Crystal; Symmetry; Method; Result
Heusler Ir2MnAl; No. 225; r²SCAN; "minimum Ir–Al interatomic distance 2.61 angstrom; minimum Ir–Mn interatomic distance 2.61 angstrom"
F1 H1 Li1; No. 69; r²SCAN+rVV10; "dNN(H–H) 0.75 angstrom; minimum Li–F interatomic distance 1.93 angstrom"
ordered Rb0.5Li0.5GaCl4; No. 148; r²SCAN+rVV10; "minimum Ga–Cl interatomic distance 2.18 angstrom; minimum Li–Cl interatomic distance 2.58 angstrom; minimum Rb–Cl interatomic distance 3.58 angstrom"
C13H9FO3; No. 2; r²SCAN+rVV10; "minimum H–O interatomic distance 1.02 angstrom; minimum C–H interatomic distance 1.08 angstrom; minimum C–O interatomic distance 1.24 angstrom; minimum C–F interatomic distance 1.36 angstrom; dNN(C–C) 1.38 angstrom"
ScV3B8; P6/mmm; r²SCAN; "dNN(B–B) 1.74 angstrom; minimum V–B interatomic distance 2.28 angstrom; minimum Sc–B interatomic distance 2.49 angstrom"
Cs3RhF7 (cesium rhodium fluoride); No. 127; r²SCAN; "minimum Rh–F interatomic distance 1.90 angstrom; minimum Cs–F interatomic distance 2.96 angstrom"
RbHgMnBr5 (rubidium mercury manganese bromide); No. 15; r²SCAN+U+rVV10; "minimum Mn–Br interatomic distance 2.50 angstrom; minimum Hg–Br interatomic distance 2.63 angstrom; minimum Rb–Br interatomic distance 3.36 angstrom"
CaYbAsBr; R3m; r²SCAN+rVV10; "minimum Yb–As interatomic distance 2.84 angstrom; minimum Ca–As interatomic distance 2.88 angstrom; minimum Yb–Br interatomic distance 3.12 angstrom"